DFT results

1. monoclinic hafnium oxide, O monovacancy (V_O), on O bonded to 3 Hf at 2.08 Å on average, magnetization 1 μB per cell at charge +1 and 0 μB per cell at charge 0, not the lowest-energy form at charge 0: DD-r2SCAN (remark: such values missed their lab check) photoluminescence linewidth at 0 K for recombination of a conduction-band electron with the defect in charge state +1 0.47 eV